Calculated properties

Q: What does r²SCAN give for the Sc-Cr-Pd compound ScCrPd₆ (P4/mmm) (remark: metallic, and in good metals electrons carry most of the heat)?
A: The bulk over shear modulus is 2.80, the longitudinal sound speed is 4.88 km/s, the transverse sound speed is 2.40 km/s, the mean sound speed is 2.69 km/s, the Debye temperature is 323 K and the minimum lattice thermal conductivity is 0.87 W/(m K).

Q: What does r2SCAN+rVV10 give for potassium gallium plutonium chloride (KGaPu₂Cl₈) (P2/m)?
A: The energy above hull is 80 meV/atom, the cohesive energy is 3.98 eV/atom and the density is 4.54 g/cm³.

Task: estimate the r2SCAN+rVV10 result for Y6IrTe2 (P-62m).
Answer: electrons per atom (filled shells, Te 5p) 4.4 and band centre from the Fermi level (filled shells, Te 5p) -4.41 eV

Q: What does r2SCAN+rVV10 give for As1 Ra1 S3 (P2₁/c)?
A: The field gradient Vzz (Ra) is -11.1 ×10²¹ V/m², the field gradient's asymmetry (Ra) is 0.82, the field gradient Vzz (As) is 0.95 ×10²¹ V/m², the field gradient's asymmetry (As) is 0.06, the quadrupole coupling size (As) is 7.16 MHz and the highest NQR line (As) is 3.58 MHz.

Q: What does r²SCAN give for Mn2Au6Al (P42/mnm)?
A: The nearest neighbours (Au–Al) is 2.64 Å and the nearest neighbours (Mn–Au) is 2.75 Å.

Q: What does r²SCAN give for Rb3PuF7 (Cm)?
A: The sizes of spin moments (with spin-orbit coupling, Pu) is 3.38 μB and the net spin moment (with spin-orbit coupling) is 3.85 μB per formula unit.

Task: estimate the HSE result for europium yttrium selenide (EuY₂Se₃) (P-3m1).
Answer: theoretical band gap 0.00 eV

Task: estimate the r²SCAN result for Ca2MgZn16 (R3m).
Answer: reflectance (450 nm) 73 %, reflectance (550 nm) 70 %, reflectance (633 nm) 68 % and reflectance (650 nm) 68 %

Q: What does r²SCAN give for the Ni-Cu-Al compound Ni₃CuAl₂ (Cmmm)?
A: The interband ε2 (0.5 eV) is 63, the interband ε2 (0.75 eV) is 43, the interband ε2 (1 eV) is 33, the interband ε2 (1.25 eV) is 34, the interband ε2 (1.5 eV) is 28 and the interband ε2 (2 eV) is 16.

Q: What does r2SCAN+U give for Fe1 La1 O4 (P-1)?
A: The energy of formation is -2.14 eV/atom.

Task: estimate the r²SCAN result for the Hf-Pd compound Hf₄Pd (I4/mmm).
Answer: reflectance (450 nm) 44 %, reflectance (550 nm) 59 %, reflectance (633 nm) 56 % and reflectance (650 nm) 57 %

Task: estimate the r2SCAN+rVV10 result for Tl3TeS3 (C2/m).
Answer: mean Bader charge (Tl) 0.56 e, mean Bader charge (Te) 0.79 e and mean Bader charge (S) -0.82 e

Task: estimate the r²SCAN result for beta-SbO2 (C2/c).
Answer: electron mass (normal to the ab plane) 0.49 m_e, electron mass (along b) 0.72 m_e and electron mass (along a) 4.1 m_e

Task: estimate the r2SCAN+rVV10 result for (NO2)BF4 (P21/c).
Answer: mean electron mass 9.00 m_e

Task: estimate the r²SCAN result for the Y-Pt-In compound YPt₂In₇ (I4/mmm).
Answer: volume 22.9 Å³/atom

Q: What does r²SCAN give for C1 Sb1 Sc3 (Cmcm)?
A: The plasma frequency is 3.08 eV, the rms Fermi velocity is 3.27 ×10⁵ m/s, the resistivity times mean free path is 20.2 ×10⁻¹⁶ Ω m², the lowest plasma frequency is 1.28 eV, the highest plasma frequency is 4.57 eV and the resistivity times mean free path along best axis is 10.0 ×10⁻¹⁶ Ω m².

Q: What does r²SCAN give for fluorite-type CoSi₂?
A: The interband ε2 (3 eV) is 11 and the interband ε2 (5 eV) is 8.7.

Task: estimate the r²SCAN result for magnesium iridium gallium boride (Mg₃Ir₃Ga₂B) (P-62m).
Answer: field gradient Vzz (Mg) -0.40 ×10²¹ V/m², field gradient's asymmetry (Mg) 0.71, quadrupole coupling size (Mg) 1.93 MHz, highest NQR line (Mg) 0.535 MHz, field gradient Vzz (Ga) 13.6 ×10²¹ V/m² and field gradient's asymmetry (Ga) 0.00

Q: What does r²SCAN give for the Sc-Ru-Zn compound ScRuZn (Imma)?
A: The mean Bader charge (Sc) is 1.52 e, the mean Bader charge (Ru) is -1.22 e and the mean Bader charge (Zn) is -0.30 e.

Q: What does r²SCAN give for scandium manganese aluminum carbide (Sc₂MnAlC) (P4/mmm)?
A: The colour CIELAB (L*) is 74, the colour CIELAB (a*) is 3, the colour CIELAB (b*) is 0.00 and the colour CIELAB (C*) is 3.

Q: What does HSE give for nickel gold indium oxide (NiAu₂InO₆) (C2/c)?
A: The sizes of the largest moments within atomic spheres (Ni) is 0.93 μB.

Task: estimate the r²SCAN result for Ca1 Fe1 O1 Se1 (Pnma).
Answer: gap slope with pressure 0.8 meV/GPa, theoretical gap slope with log volume -0.05 eV, theoretical least direct gap slope with log volume 0.04 eV, log moment slope with log volume 0.13 and hydrostatic bulk modulus 63.4 GPa

Q: What does r2SCAN+U give for ZnCrRhO4 (Imma)?
A: The hole mass (along c) is 1.7 m_e, the hole mass (along b) is 1.8 m_e and the hole mass (along a) is 3.4 m_e.

Q: What does r²SCAN give for Ac1 N1 O4 (Pmmn)?
A: The nearest neighbours (N–O) is 1.23 Å and the nearest neighbours (Ac–O) is 2.49 Å.

Q: What does r²SCAN give for Ca4MgTa3N8 (R-3m)?
A: The states at the Fermi level per eV per atom of its element (Ca 3d) is 0.13, the states at the Fermi level per eV per atom of its element (Ta 5d) is 0.35 and the states at the Fermi level per eV per atom of its element (N 2p) is 0.054.

Task: estimate the r²SCAN result for the Sr-Rh-Sn compound Sr₂Rh₄Sn₃ (Cmce).
Answer: volume 20.7 Å³/atom

Task: estimate the r2SCAN+rVV10 result for ordered LaI₀.₅Br₂.₅ (Pm).
Answer: electron density of states mass 14 m_e, effective density of conduction states at 300 K 1.3e+21 per cm³, distance to the next conduction band 0.00 eV, hole mass 1.7 m_e, hole density of states mass 1.9 m_e and effective density of valence states at 300 K 6.5e+19 per cm³

Q: What does r²SCAN give for Mg3Pt2AuGa3 (P-62m)?
A: The field gradient Vzz (Mg) is -0.86 ×10²¹ V/m², the field gradient's asymmetry (Mg) is 0.51, the quadrupole coupling size (Mg) is 4.15 MHz, the highest NQR line (Mg) is 1.19 MHz, the field gradient Vzz (Ga) is 6.98 ×10²¹ V/m² and the field gradient's asymmetry (Ga) is 0.28.

Task: estimate the r2SCAN+rVV10 result for the Ba-Rh-Ag compound Ba₄RhAg (C2/c).
Answer: shear modulus 5.6 GPa, Young's modulus 15.0 GPa, Poisson ratio 0.33, density 5.15 g/cm³, hydrostatic bulk modulus 13.4 GPa and universal anisotropy index 7.2

Task: estimate the r2SCAN+rVV10 result for S2 Se2 Y3 (C2/m).
Answer: elastic constant (C44) 35.0 GPa, elastic constant (C55) 35.4 GPa, elastic constant (C66) 53.1 GPa, elastic constant (C15) 5.5 GPa, elastic constant (C25) -7.3 GPa and elastic constant (C35) 22.7 GPa

Task: estimate the r²SCAN result for Zr4CoP (P4/mcc).
Answer: net moment 0.01 μB/atom

Task: estimate the r²SCAN result for MnNi3 (C2/m).
Answer: states at the Fermi level per eV per atom of its element (Mn 3d) 0.24 and states at the Fermi level per eV per atom of its element (Ni 3d) 0.80